Calculated properties

formula	symmetry	system	theory	result
Mg2ScCrO6	C2/m	on the lattice of Mg2ScMoO6	hybrid DFT (HSE06)	maximum local spin moment 1.354 μB
Sc4FePd	P4/mmm	at the lattice parameters of Sc4FeCo	DFT (r2SCAN)	optical reflectivity at a wavelength of 589 nm 51.13 %; real refractive index (589 nm) 2.468; extinction coefficient at 589 nm 2.859; real refractive index (193 nm) 1.095; extinction coefficient at 193 nm 2.127
Pd2AgCu3	Fddd	-	hybrid DFT (HSE06)	electronic density of states near the Fermi level (within about 0.4 eV) 0.249 states/eV per atom; E − E(I4/mmm) 38.14 meV per atom
La3Sn4Ge2	C2/m	-	r2SCAN+SOC	volume 28.0 Å3/atom